Simulation summary

PET-OMat-S (machine-learned potential) run on K4PbP2 [R-3m] finished: bulk modulus = 14 GPa
PBEsol run on ScGaO3 [C2/m] finished: mean electron effective mass = 0.56 electron masses
PET-OMat-S (machine-learned potential) run on RuNiGa2 [P4/mmm] finished: volume = 13.2 Å³ per atom
PBE run on Li2Zn2GaSb [R3m] finished: density of states within about 0.2 eV of the Fermi level = 0.273 states/eV per atom
vdW-DF-C09 run on LiBrF6 [R-3] (remark: doubtful: it relaxed to a cell whose proportions differ from the given one's by over 8%; without LO-TO splitting) finished: highest zone-center phonon frequency = 557 cm⁻¹
GLLB-SC run on K2AgBi [Cmcm], +1.5% uniaxial deformation along [100] finished: calculated band gap = 2.00 eV
MACE-MPA-0 (machine-learned potential) run on TiSnS4 [Imma] finished: shear modulus (Hill average) = 23.88 GPa, Young's modulus (Hill average) = 61.06 GPa
PBE run on Li3Co4O4F3 [I4/mmm], biaxial ε∥ = -2%, (001) plane finished: largest spin moment on one atom = 2.429 μB, energy relative to the unstrained cell = 4.880 meV/atom, mean in-plane stress, positive in tension = -0.987 GPa